With SevenNet-0 (machine-learned potential), we obtain for Li2ZrF6 [P-31m] a heat of formation of -3.4 eV per atom.
Calculations on tetragonal Nb2FePtSn2 [I-42d] with GW (G0W0 from HSE06) yield a theoretical band gap Eg of 0.5 eV.
Calculations on the tetragonal HfAuAg(110) surface [P4/mmm] (d_slab = 7.5 Å) with vdW-DF yield a density of electronic states g(E) within roughly 0.2 eV on either side of the Fermi level of 0.677 states/eV per atom.
With PBEsol, we obtain for the tetragonal Nb8Au(100) surface [I4/mmm] (d_slab = 4.8 Å) a surface energy of 2.9 J/m2.
With BEEF-vdW, we obtain for the hexagonal RuCoNi2(11-20) surface [P-6m2] (d_slab = 7.6 Å) (remark: doubtful: it includes the strain energy of another functional's geometry) a surface energy of 2.4 J/m2.
Calculations on hexagonal Pt2SnBi [P-6m2] with SevenNet-l3i5 (machine-learned potential) yield a heat of formation of -0.4 eV per atom.
With HSE06, we obtain for the Hg_Ag defect (site 1 of 2) in tetragonal Ag3BiSe4 [I-42m] (1 out of 12) a density of electronic states g(E) within roughly 0.4 eV on either side of the Fermi level of 0.224 states/eV per atom.
Calculations on the W_Ta defect (next to 6 Nb and 2 Ta) in orthorhombic ordered Ta0.1875Nb0.8125 [Amm2] (1 out of 6) with MACE-MPA-0 (machine-learned potential) yield an energy of substitution of -0.2 eV.
Calculations on Ag substituting for W in WAlO4 [C2/m] (1 in 8) with HSEsol yield a theoretical widest band gap in the vicinity of the Fermi level of 1.617 eV, a theoretical gap between the highest occupied and lowest unoccupied levels of 1.617 eV, a net spin magnetization integrated over the cell of 1 Bohr magnetons and a max. atomic spin moment ms of 0.520 Bohr magnetons.
Calculations on the V_Ba^{0} defect (next to 2 Se and 4 Te) in orthorhombic ordered BaSe0.25Te0.75 [Cmmm] (periodic cell with 32 atoms) with LDA (remark: doubtful: the moment doesn't fit the electron count, so bands are partly filled on this k-mesh) yield a net spin magnetization integrated over the cell of 1.145 Bohr magnetons and a max. atomic spin moment ms of 0.150 Bohr magnetons.
With r2SCAN, we obtain for orthorhombic La3Mn2N5 [Immm] (remark: not the ground state; doubtful) a heat of formation of -1.2 eV per atom.
With HSE12s, we obtain for the Cd_Al defect in tetragonal NbCo3Al2 [P4/mmm] (1 out of 8) a density of electronic states g(E) within roughly 0.4 eV on either side of the Fermi level of 0.429 states/eV per atom.
With PBEsol, we obtain for the Fe_Co defect (site 1 of 2) in tetragonal Ti3TaCo8 [P-4m2] (6.25% Fe-doped) (remark: doubtful) a net spin magnetization integrated over the cell of 3.119 Bohr magnetons.
With PBEsol, we obtain for Ag2Al2SSe3 [C2] an incompressibility of 51 GPa.
With r2SCAN, we obtain for monoclinic HfTeSe4 [C2/m] a hole effective mass (harmonic mean over directions) of 0.186 m_e.
Calculations on trigonal Ni2Cu7 [P-31m] with PET-OMat-S (machine-learned potential) yield a lowest Γ-point phonon frequency excluding acoustic modes (imaginary reported as negative) of 105.4 cm^-1.
With rMS-RPBEl, we obtain for the cubic PdPS(001) surface [P2_13] (d_slab = 14.5 Å) a workfunction of 5.1 eV.
Calculations on the tetragonal AuPb3(110) surface [I-42m] (d_slab = 8.5 Å) with r2SCAN yield a workfunction of 3.7 eV.
Calculations on the V_Pt^{0} defect in tetragonal PtCu2Al [I-4m2] (32 atoms per supercell, pure elements as reference) with PET-OMAD-S (machine-learned potential) yield a defect formation energy of 2.3 eV.
Calculations on the V_O^{0} defect in rhombohedral SrB2PbO6 [R-3] (periodic cell with 40 atoms) with HSE06 (remark: doubtful) yield a theoretical widest band gap in the vicinity of the Fermi level of 2.469 eV.
With HSE06, we obtain for Fe8Si7Ge [R3] (remark: doubtful: it includes the strain energy of another functional's geometry) a formation energy referenced to the P213 phases of FeSi and FeGe of 51.30 meV/atom.
With r2SCAN+rVV10+SOC, we obtain for the orthorhombic Ba3SiI2(010) surface [Fddd] (d_slab = 3.5 Å) (remark: doubtful: it includes the strain energy of another functional's geometry) a surface energy of 0.4 J/m2.
Calculations on the tetragonal Rb2N3I(100) surface [P4/mbm] (d_slab = 12.4 Å) with PBEsol yield a surface energy of 0.2 J/m2.
With r2SCAN, we obtain for Cu substituting for Au in Zr2PdAu [P4/mmm] (1 in 8) a density of electronic states g(E) within roughly 0.4 eV on either side of the Fermi level of 0.966 states/eV per atom.